1. Ti2Rh (I4/mmm, tetragonal): RPBE + Boltzmann transport (remark: the same calculation in r2SCAN missed its lab check) ρph along the a axis at 295 K 9.58 μΩ-cm, c-axis phonon-limited resistivity at 295 K 17.5 μΩ-cm, orientationally averaged phonon-limited resistivity at 295 K 11.3 μΩ-cm